Al2O3/Ge(001), O atom (bonded to 2 Al at 1.80 to 1.96 Å and 1 Ge at 1.89 Å; 2.1 Å from the defect's centre; 1.8 Å into the amorphous Al2O3 from the interface) at a Ge dangling bond (backed by three Ge) with added F (charge 0; 0.4 Å into the amorphous Al2O3 from the interface) in a stack / HSE06 ΔSCF (remark: atoms' shifts narrowly missed their lab check; one small model of the interface; the defect has rebonded away from its first site) / core-level O 1s binding-energy shift (relative to the mean line inside the amorphous Al2O3 without the defect) -0.44 eV
amorphous SiO2 bearing 4.1 silicon-bound CH3 groups per square nanometer, O atom (in C12H28HfO4; bonded to C and Hf, and to Si of the surface) of reacted Hf(OiPr)4 (split into C9H21HfO3 (on O) and C3H7O (on Si)), coverage 0.34 per nm² / PBEsol ΔSCF on r2SCAN+rVV10 geometries (remark: not checked against measurements; one small patch, and a learned potential made the glass; other products may be lower) / core-level O 1s binding-energy shift (relative to O bonded to C and Hf in gaseous Hf(OiPr)4) 1.11 eV
amorphous InGaZnO_x (In/Ga/Zn molar ratio 5/1/6), O atom (of a hydroxyl; neighbours Zn at 1.94 Å (which has 4 O), Zn at 1.95 Å (3 O); H at 0.976 Å; 0.98 Å from the defect) at interstitial H (charge -1; as a hydroxyl; nearest metals Zn at 2.5 Å, Zn at 2.6 Å, Ga at 2.6 Å, Zn at 2.7 Å and Zn at 3.0 Å) / HSE06 ΔSCF on r2SCAN geometries (remark: a learned potential made the glass; it may ionize in a larger cell; metals trap two of the electrons, and in HSE06 such forms are almost never as stable as charge +1; includes a lasting rearrangement of the glass; without the cell's charged background, about 0.2 eV higher per unit of positive charge) / core-level O 1s binding-energy shift (relative to its element's mean in the defect-free film) 0.45 eV
all-amorphous HfO2-on-InGaZnO4 stack, O atom (bonded to 1 Ga at 1.80 Å, 1 Hf at 1.98 Å and 1 In at 2.23 Å; 2.2 Å from the defect's centre; 0.8 Å into the amorphous InGaZnO4 from the interface) at an O vacancy (charge +2; 0.9 Å into the amorphous InGaZnO4 from the interface) in a stack / r2SCAN ΔSCF on HSE06 geometries (remark: atoms' shifts narrowly missed their lab check; one small model of the interface; includes a wider rearrangement of the stack) / core-level O 1s binding-energy shift (relative to the same atom without the defect) 0.34 eV
a-InGaO (In:Ga = 2:1), O atom (of a hydroxyl; neighbours Ga at 2.02 Å (which has 5 O), In at 2.14 Å (4 O), In at 2.48 Å (6 O); H at 0.977 Å; 0.98 Å from the defect) at interstitial H (charge -1; as a hydroxyl; nearest metals Ga at 2.5 Å, In at 2.5 Å, In at 2.9 Å, In at 2.9 Å and Ga at 2.9 Å) / r2SCAN ΔSCF (remark: a learned potential made the glass; metals trap two of the electrons, and in HSE06 such forms are almost never as stable as charge +1; includes a lasting rearrangement of the glass; without the cell's charged background, about 0.2 eV higher per unit of positive charge) / core-level O 1s binding-energy shift (relative to its element's mean in the defect-free film) 1.65 eV
HfZrO4 (space group Pc), W on Hf's site next to a vacancy of O, polar orthorhombic phase, Hf and Zr in alternate (001) planes, charge -2, on the O site with 2 Zr at 2.04 to 2.16 Å and 1 Hf at 2.13 Å, atom: O with 1 W at 2.04 Å, 1 Zr at 2.10 Å and 1 Hf at 2.13 Å, 2.0 Å from the defect / HSE06 ΔSCF on r2SCAN geometries (remark: such values missed their lab check) / core-level O 1s binding-energy shift (relative to the same site in the perfect crystal) -0.47 eV / core-level O 1s binding-energy shift (relative to the mean over O's sites in the perfect crystal) -0.71 eV
a-GaZnO (Ga:Zn = 1:1), O atom (neighbours Ga at 1.82 Å (which has 4 O), Ga at 1.86 Å (4 O), Zn at 1.93 Å (3 O); 2.8 Å from the defect) at an O vacancy holding one H (charge +1; as H on metal; the missing O was bonded to 2 Ga and 1 Zn; nearest metals Ga at 1.8 Å, Zn at 2.0 Å, Ga at 3.1 Å, Ga at 3.5 Å and Zn at 3.6 Å) / HSE06 ΔSCF on r2SCAN geometries (remark: not checked against measurements; a learned potential made the glass; without the cell's charged background, about 0.2 eV higher per unit of positive charge) / core-level O 1s binding-energy shift (relative to its element's mean in the defect-free film) 0.45 eV
all-amorphous SiO2-on-InGaZnO4 stack, O atom (bonded to 1 Ga at 1.84 Å, 1 Zn at 2.16 Å and 2 In at 2.22 to 2.44 Å; 2.8 Å from the defect's centre; 3.8 Å into the amorphous InGaZnO4 from the interface) at interstitial O (charge -2; 3.6 Å into the amorphous InGaZnO4 from the interface) in a stack / r2SCAN ΔSCF on HSE06 geometries (remark: atoms' shifts narrowly missed their lab check; one small model of the interface; includes a wider rearrangement of the stack) / core-level O 1s binding-energy shift (relative to the mean line inside the amorphous InGaZnO4 without the defect) -0.47 eV
a-InZnO (In:Zn = 1:2), O atom (of a hydroxyl; neighbours Zn at 1.97 Å (which has 4 O), Zn at 2.13 Å (5 O), In at 2.41 Å (6 O); H at 0.972 Å; 0.97 Å from the defect) at interstitial H (charge -1; as a hydroxyl; nearest metals Zn at 2.5 Å, Zn at 2.5 Å, In at 2.7 Å, In at 2.9 Å and Zn at 3.0 Å) / LAK ΔSCF on r2SCAN geometries (remark: a learned potential made the glass; it may ionize in a larger cell; metals trap two of the electrons, and in HSE06 such forms are almost never as stable as charge +1; includes a lasting rearrangement of the glass; without the cell's charged background, about 0.2 eV higher per unit of positive charge) / core-level O 1s binding-energy shift (relative to its element's mean in the defect-free film) 2.18 eV
non-crystalline SiO2 on the (001) plane of beta-phase Ga2O3, O atom (bonded to 2 Si at 1.60 to 1.64 Å with an angle of 118°; 1.5 Å into the amorphous SiO2 from the interface) in a stack / PBEsol ΔSCF on HSE06 geometries (remark: atoms' shifts narrowly missed their lab check; one small model of the interface; includes this model's interface dipole) / core-level O 1s binding-energy shift (relative to the mean line inside the β-Ga2O3) 0.79 eV / initial-state part of the O 1s shift (relative to the mean line inside the β-Ga2O3) -0.45 eV / final-state (screening) part of the O 1s shift (relative to the mean line inside the β-Ga2O3) 1.24 eV
zircon (ZrSiO4), vacancy-hydrogen pair (V_Zr–H_i), charge -3, atom: O with 1 Si at 1.59 Å and 1 Zr at 2.06 Å, 2.2 Å from the defect / HSE06 ΔSCF on r2SCAN geometries (remark: such values missed their lab check) / core-level O 1s binding-energy shift (relative to the perfect crystal) -2.06 eV
SiO2 layer on the 4H-SiC(11-20) surface, O atom (bonded to 3 Si at 1.84 to 1.86 Å; 0.3 Å from the defect's centre; 2.5 Å into the 4H-SiC from the interface) at a C vacancy (charge +2; 2.2 Å into the 4H-SiC from the interface) in a stack / r2SCAN ΔSCF on HSE06 geometries (remark: atoms' shifts narrowly missed their lab check; one small model of the interface; atoms move off their sites; includes this model's interface dipole) / core-level O 1s binding-energy shift (relative to the mean line inside the amorphous SiO2 without the defect) 1.67 eV
GaN capped with SiO2 on its polar surfaces, O atom (bonded to 1 Si at 1.66 Å and 2 Ga at 1.93 to 2.02 Å; 2.9 Å from the defect's centre; 0.6 Å into the amorphous SiO2 from the interface at the Ga face (0001) of GaN) at an N vacancy with added F (charge +2; 1.4 Å into the GaN from the interface at the Ga face (0001) of GaN) in a stack / HSE06 ΔSCF (remark: atoms' shifts narrowly missed their lab check; one small model of the interface) / core-level O 1s binding-energy shift (relative to the mean line inside the amorphous SiO2 without the defect) 0.74 eV
a-GaZnO (Ga:Zn = 1:2), O atom (neighbours Ga at 1.81 Å (which has 4 O), Ga at 1.82 Å (4 O), Zn at 2.01 Å (4 O); 3.4 Å from the defect) at an O vacancy holding one H (charge +1; as H on metal; the missing O was bonded to 1 Ga and 3 Zn; nearest metals Zn at 1.8 Å, Zn at 1.9 Å, Zn at 2.8 Å, Ga at 3.0 Å and Zn at 3.2 Å) / r2SCAN ΔSCF (remark: not checked against measurements; a learned potential made the glass; includes a lasting rearrangement of the glass; without the cell's charged background, about 0.2 eV higher per unit of positive charge) / core-level O 1s binding-energy shift (relative to its element's mean in the defect-free film) 0.07 eV
MgO (space group Fm-3m), Os on Mg's site, charge 0, atom: O with 5 Mg at 2.05 to 2.10 Å and 1 Os at 2.18 Å, 2.2 Å from the defect / PBEsol ΔSCF on r2SCAN geometries (remark: such values missed their lab check) / core-level O 1s binding-energy shift (relative to the perfect crystal) 0.22 eV
adsorbate-free Cu (111) facet, O atom (bonded to H and P; one of 2 alike) of intact adsorbed BuPO3H2, coverage 0.67 per nm² / r2SCAN ΔSCF on r2SCAN+rVV10 geometries (remark: not checked against measurements) / core-level O 1s binding-energy shift (relative to O bonded to H and P in gaseous BuPO3H2, after adding the adsorbate-free surface's work function) -1.59 eV / initial-state part of the O 1s shift (relative to O bonded to H and P in gaseous BuPO3H2, after adding the adsorbate-free surface's work function) 0.95 eV / final-state (screening) part of the O 1s shift (relative to O bonded to H and P in gaseous BuPO3H2, after adding the adsorbate-free surface's work function) -2.54 eV
a-InGaO (In:Ga = 3:1), O atom (neighbours In at 2.14 Å (which has 5 O), In at 2.21 Å (5 O), In at 2.27 Å (5 O), In at 2.31 Å (6 O)), defect-free, quenched sample 6 / r2SCAN ΔSCF (remark: not checked against measurements; a learned potential made the glass) / core-level O 1s binding-energy shift (relative to its element's mean in the defect-free film) -0.12 eV
amorphous InGaZnO_x (In/Ga/Zn molar ratio 1/1/4), O atom (of a hydroxyl; neighbours Zn at 1.99 Å (which has 4 O), Ga at 2.01 Å (4 O), Zn at 2.25 Å (4 O); H at 0.992 Å; 0.99 Å from the defect) at interstitial H (charge +1; as a hydroxyl; nearest metals Zn at 2.4 Å, Ga at 2.4 Å, Zn at 2.6 Å, In at 2.7 Å and Ga at 3.3 Å) / HSE06 ΔSCF on r2SCAN geometries (remark: a learned potential made the glass; includes a lasting rearrangement of the glass; without the cell's charged background, about 0.2 eV higher per unit of positive charge) / core-level O 1s binding-energy shift (relative to its element's mean in the defect-free film) 1.66 eV
a-InZnO (In:Zn = 5:1), O atom (neighbours Zn at 1.88 Å (which has 4 O), In at 2.02 Å (5 O), In at 2.08 Å (6 O); 3.49 Å from the defect) at an O vacancy (charge +2; the missing O was bonded to 4 In; nearest metals In at 2.3 Å, In at 2.7 Å, In at 2.7 Å, In at 2.9 Å and In at 3.5 Å) / LAK ΔSCF on r2SCAN geometries (remark: not checked against measurements; a learned potential made the glass; includes a lasting rearrangement of the glass; without the cell's charged background, about 0.2 eV higher per unit of positive charge) / core-level O 1s binding-energy shift (relative to its element's mean in the defect-free film) -0.06 eV
β-Si3N4 (space group #176), hafnium-oxygen pair (Hf_Si–O_i), charge 0, atom: O with 1 N at 1.49 Å and 1 Hf at 2.03 Å, part of the defect / r2SCAN ΔSCF (remark: such values missed their lab check) / core-level O 1s binding-energy shift (relative to O on N's site at charge +1) -2.65 eV / initial-state part of the O 1s shift (relative to O on N's site at charge +1) -2.24 eV / final-state (screening) part of the O 1s shift (relative to O on N's site at charge +1) -0.41 eV
amorphous HfO2 with a surface OH density of 6.7 nm⁻², O atom (in C4H10O3P; bonded to P, and to Hf of the surface) of reacted BuPO3H2 (split into C4H10O3P (on Hf) and H (on O)), coverage 0.42 per nm² / HSE06 ΔSCF on r2SCAN+rVV10 geometries (remark: not checked against measurements; one small patch, and a learned potential made the glass; other products may be lower) / core-level O 1s binding-energy shift (relative to O bonded to P in gaseous BuPO3H2) -0.96 eV
non-crystalline Al2O3 on the (-201) plane of beta-phase Ga2O3, O atom (bonded to 3 Ga at 1.86 to 1.95 Å; 2.5 Å from the defect's centre; 6.0 Å into the β-Ga2O3 from the other interface) at an O vacancy (charge 0; 6.0 Å into the β-Ga2O3 from the interface) in a stack / PBEsol ΔSCF on HSE06 geometries (remark: atoms' shifts narrowly missed their lab check; one small model of the interface; the glass has partly ordered) / core-level O 1s binding-energy shift (relative to the same atom without the defect) 0.19 eV / initial-state part of the O 1s shift (relative to the same atom without the defect) 0.36 eV / final-state (screening) part of the O 1s shift (relative to the same atom without the defect) -0.17 eV
TiN(111), with a full layer of NH in the places of the next N, O atom (bonded to Ti of the surface; accepting an H bond from N) of reacted O3 (split into HO2 (with H from the slab, on Ti) and O (on Ti)), coverage 1.08 per nm² / r2SCAN ΔSCF on r2SCAN+rVV10 geometries (remark: not checked against measurements; an idealized termination; other products may be lower) / core-level O 1s binding-energy shift (relative to O bonded to O in gaseous O3, after adding the adsorbate-free surface's work function) -10.61 eV / initial-state part of the O 1s shift (relative to O bonded to O in gaseous O3, after adding the adsorbate-free surface's work function) -6.86 eV / final-state (screening) part of the O 1s shift (relative to O bonded to O in gaseous O3, after adding the adsorbate-free surface's work function) -3.75 eV
structural model 2 of GeO2 on (001)-oriented Ge, O atom (bonded to 2 Ge at 1.75 to 1.76 Å with an angle of 121°; 2.1 Å from the defect's centre; 0.7 Å into the amorphous GeO2 from the interface) at a Ge dangling bond (backed by two O and one Ge) with added F (charge 0; 1.7 Å into the amorphous GeO2 from the interface) in a stack / PBEsol ΔSCF on HSE06 geometries (remark: atoms' shifts narrowly missed their lab check; one small model of the interface) / core-level O 1s binding-energy shift (relative to the mean line inside the amorphous GeO2 without the defect) -0.89 eV / initial-state part of the O 1s shift (relative to the mean line inside the amorphous GeO2 without the defect) -0.12 eV / final-state (screening) part of the O 1s shift (relative to the mean line inside the amorphous GeO2 without the defect) -0.77 eV
InGaZnO4 (amorphous, quench rate = 3 K/ps), O atom (neighbours Ga at 2.11 Å (which has 5 O), In at 2.16 Å (5 O), In at 2.18 Å (5 O), In at 2.20 Å (6 O); 3.09 Å from the defect) at an O vacancy (charge +2; the missing O was bonded to 1 Ga and 2 Zn; nearest metals Zn at 2.1 Å, Ga at 2.1 Å, Zn at 2.9 Å, In at 2.9 Å and Ga at 3.1 Å) / LAK ΔSCF on r2SCAN geometries (remark: not checked against measurements; a learned potential made the glass; includes a lasting rearrangement of the glass; without the cell's charged background, about 0.2 eV higher per unit of positive charge) / core-level O 1s binding-energy shift (relative to its element's mean in the defect-free film) -0.43 eV
adsorbate-free Pt (111) facet, O atom (in CH2O; bonded to C, and to 2 Pt of the surface) of the adsorbed product of the step OMe* → H2C=O* + H* (earlier: OMe is adsorbed alone), coverage 0.94 per nm² / RPBE ΔSCF on r2SCAN+rVV10 geometries (remark: not checked against measurements; the program warned about the relaxation's electronic state; the product may have lower forms) / core-level O 1s binding-energy shift (relative to O bonded to H and C in gaseous MeOH, after adding the adsorbate-free surface's work function) -3.20 eV
bare hexagonal La2O3(0001), O atom (bonded to H and C, and to 2 La of the surface) of intact adsorbed HCOOH, coverage 0.83 per nm² / PBEsol ΔSCF on r2SCAN+rVV10 geometries (remark: its lab check passed, but had no case like this; the substrate's O line converged slowly; at best metastable, as a reacted form is lower; a bond of the surface opens; a little less sure, as it converged slowly) / core-level O 1s binding-energy shift (relative to the substrate's own line) 3.61 eV
all-amorphous Al2O3-on-SiO2 stack, O atom (bonded to 2 Si at 1.62 Å with an angle of 125°; 2.6 Å from the defect's centre; 1.3 Å into the amorphous SiO2 from the interface) at interstitial H (charge -1; 3.8 Å into the amorphous SiO2 from the interface) in a stack / PBEsol ΔSCF on HSE06 geometries (remark: atoms' shifts narrowly missed their lab check; one small model of the interface; atoms move off their sites; includes this model's interface dipole) / core-level O 1s binding-energy shift (relative to the mean line inside the amorphous Al2O3 without the defect) -0.40 eV / initial-state part of the O 1s shift (relative to the mean line inside the amorphous Al2O3 without the defect) -0.85 eV / final-state (screening) part of the O 1s shift (relative to the mean line inside the amorphous Al2O3 without the defect) 0.45 eV
a-InZnO (In:Zn = 1:3), O atom (neighbours Zn at 1.97 Å (which has 4 O), In at 2.04 Å (4 O), In at 2.10 Å (6 O); 2.36 Å from the defect) at interstitial H (charge -1; as H on metal; nearest metals Zn at 1.6 Å, Zn at 1.7 Å, Zn at 2.0 Å, Zn at 2.6 Å and Zn at 3.4 Å) / r2SCAN ΔSCF (remark: not checked against measurements; a learned potential made the glass; usually not the lowest form at this charge; without the cell's charged background, about 0.2 eV higher per unit of positive charge) / core-level O 1s binding-energy shift (relative to its element's mean in the defect-free film) -0.50 eV
a-InGaO (In:Ga = 1:2), O atom (of a hydroxyl; neighbours Ga at 2.02 Å (which has 6 O), In at 2.26 Å (5 O), In at 2.35 Å (7 O); H at 0.994 Å; 0.99 Å from the defect) at interstitial H (charge -1; as a hydroxyl; nearest metals Ga at 2.3 Å, Ga at 2.5 Å, In at 2.5 Å, Ga at 2.9 Å and In at 3.0 Å) / HSE06 ΔSCF on r2SCAN geometries (remark: a learned potential made the glass; metals trap two of the electrons, and in HSE06 such forms are almost never as stable as charge +1; includes a lasting rearrangement of the glass; without the cell's charged background, about 0.2 eV higher per unit of positive charge) / core-level O 1s binding-energy shift (relative to its element's mean in the defect-free film) 0.88 eV
a-GaZnO (Ga:Zn = 5:1), O atom (neighbours Ga at 1.81 Å (which has 4 O), Ga at 1.96 Å (5 O), Ga at 2.00 Å (5 O)), defect-free, quenched sample 6 / HSE06 ΔSCF on r2SCAN geometries (remark: not checked against measurements; a learned potential made the glass) / core-level O 1s binding-energy shift (relative to its element's mean in the defect-free film) 0.02 eV
HfSiO4 (space group I41/amd), Al on Si's site next to Ti on Hf's site, charge -1, atom: O with 1 Al at 1.75 Å, 1 Ti at 1.89 Å and 1 Hf at 2.27 Å, 1.7 Å from the defect / PBEsol ΔSCF on r2SCAN geometries (remark: such values missed their lab check) / core-level O 1s binding-energy shift (relative to the perfect crystal) -1.08 eV